First-principles data

| Crystal | Space group | Method | Remark | Mixing enthalpy with respect to C2/m Co2Hf3Si4 and C2/m Pd2Hf3Si4 [meV atom⁻¹] |
|---|---|---|---|---|
| CoPdHf3Si4 | Cm | rMS-RPBEl | doubtful: it includes the strain energy of another functional's geometry | 19.42 |